Calculated properties

Formula & Space group & Case & Functional & Remark & Result & experiment \\
\hline
CuAu-ordered AlGaN2 & - & - & PBE & - & arithmetic mean of the Voigt and Reuss shear moduli 110.8 GPa; VRH-averaged elastic modulus E 276.5 GPa; elastic constant C11 366.9 GPa; elastic constant C12 43.21 GPa; elastic constant C13 139.7 GPa & - \\
tetragonal Ag3W & I4/mmm & - & EAM (force field) & doubtful: it relaxed to a cell whose proportions differ from the given one's by over 8% & arithmetic mean of the Voigt and Reuss shear moduli 38.78 GPa; VRH-averaged elastic modulus E 105.5 GPa; elastic constant C11 150.4 GPa; elastic constant C12 112.3 GPa; elastic constant C13 112.3 GPa; elastic constant C33 155.9 GPa & - \\
monoclinic Pd2GeSi & P2_1/m & - & PET-OMat-S (machine-learned potential) & - & arithmetic mean of the Voigt and Reuss shear moduli 45.58 GPa; VRH-averaged elastic modulus E 122.7 GPa; ν_VRH 0.346; vL (polycrystal) 4.858 km s⁻¹; speed of sound (shear waves, polycrystal) 2.359 km s⁻¹; Debye characteristic temperature from elastic data 313.9 K & - \\
rhombohedral AuNa3O2 & R-3c & - & MACE-MPA-0+D3(BJ) (machine-learned potential) & - & arithmetic mean of the Voigt and Reuss shear moduli 10.51 GPa; VRH-averaged elastic modulus E 29.39 GPa; elastic constant C11 62.17 GPa; elastic constant C12 28.89 GPa; elastic constant C13 34.23 GPa; elastic constant C33 142.8 GPa & - \\
cubic AlZr3 & Pm-3n & using the Nb3Al cell parameters & PET-OMAD-S (machine-learned potential) & - & arithmetic mean of the Voigt and Reuss shear moduli 62.47 GPa; VRH-averaged elastic modulus E 168.4 GPa; elastic constant C11 324.9 GPa; elastic constant C12 115.2 GPa; elastic constant C44 43.55 GPa; ν_VRH 0.348 & unstrained AlZr3 (L1_2, Pm-3m): Young's modulus = 135 GPa \\
tetragonal AlYAs2 & P4/mmm & using the ScAlAs2 cell parameters & PET-OMat-S (machine-learned potential) & - & arithmetic mean of the Voigt and Reuss shear moduli 42.54 GPa; VRH-averaged elastic modulus E 113.4 GPa; elastic constant C11 191.4 GPa; elastic constant C12 109.9 GPa; elastic constant C13 49.07 GPa; elastic constant C33 222.9 GPa & - \\
rhombohedral Ni3Co2Si10 & R-3m & - & MACE-MPA-0 (machine-learned potential) & - & arithmetic mean of the Voigt and Reuss shear moduli 60.20 GPa; VRH-averaged elastic modulus E 162.4 GPa; elastic constant C11 272.0 GPa; elastic constant C12 139.3 GPa; elastic constant C13 125.5 GPa; elastic constant C33 284.3 GPa & - \\
galena (PbS) & Fm-3m & - & PBEsol & - & arithmetic mean of the Voigt and Reuss shear moduli 33.26 GPa; VRH-averaged elastic modulus E 84.28 GPa; elastic constant C11 149.3 GPa; elastic constant C12 15.83 GPa; elastic constant C44 20.02 GPa & shear modulus = 32.6 GPa (galena, 293 K), Young's modulus = 84 GPa (cubic, 293 K, polycrystal average from single-crystal data), C11 = 127 GPa (rock salt, 300 K), C12 = 28.9 GPa (galena, 298 K), C44 = 24.8 GPa (300 K) \\
KNaHI & P4mm & - & PBE & - & arithmetic mean of the Voigt and Reuss shear moduli 4.01 GPa; VRH-averaged elastic modulus E 10.80 GPa; elastic constant C11 25.74 GPa; elastic constant C12 4.84 GPa; elastic constant C13 5.30 GPa & - \\
Co3PtSi4 & R3 & - & MACE-MPA-0 (machine-learned potential) & - & arithmetic mean of the Voigt and Reuss shear moduli 78.89 GPa; VRH-averaged elastic modulus E 212.3 GPa; elastic constant C11 337.8 GPa; elastic constant C12 174.7 GPa; elastic constant C13 166.7 GPa; elastic constant C33 368.4 GPa & - \\
In2GaN3 & P3m1 & - & MACE-MPA-0 (machine-learned potential) & - & arithmetic mean of the Voigt and Reuss shear moduli 59.45 GPa; VRH-averaged elastic modulus E 153.4 GPa; elastic constant C11 198.6 GPa; elastic constant C12 82.00 GPa; elastic constant C13 73.37 GPa; elastic constant C33 243.0 GPa & - \\
AlGaP2 & P3m1 & - & PET-OMat-S (machine-learned potential) & - & arithmetic mean of the Voigt and Reuss shear moduli 47.18 GPa; VRH-averaged elastic modulus E 118.1 GPa; elastic constant C11 147.5 GPa; elastic constant C12 54.16 GPa; elastic constant C13 34.48 GPa; elastic constant C33 172.7 GPa & - \\
HfWO4 & Pc & - & PET-OMAD-S (machine-learned potential) & - & arithmetic mean of the Voigt and Reuss shear moduli 88.73 GPa; VRH-averaged elastic modulus E 237.2 GPa; ν_VRH 0.337; vL (polycrystal) 5.739 km s⁻¹; speed of sound (shear waves, polycrystal) 2.846 km s⁻¹; Debye characteristic temperature from elastic data 430.6 K & - \\
orthorhombic Co5Fe3 & Amm2 & - & SevenNet-l3i5 (machine-learned potential) & - & arithmetic mean of the Voigt and Reuss shear moduli 75.85 GPa; VRH-averaged elastic modulus E 200.2 GPa & - \\
monoclinic Ag4NaCl5 & C2/m & - & GFN1-xTB (tight binding) & - & arithmetic mean of the Voigt and Reuss shear moduli 8.51 GPa; VRH-averaged elastic modulus E 23.75 GPa & - \\
Hg5Se2Te3 & I-4m2 & - & Stillinger-Weber (force field) & - & arithmetic mean of the Voigt and Reuss shear moduli 15.75 GPa; VRH-averaged elastic modulus E 42.37 GPa; elastic constant C11 68.43 GPa; elastic constant C12 30.60 GPa; elastic constant C13 37.93 GPa; elastic constant C33 61.31 GPa & - \\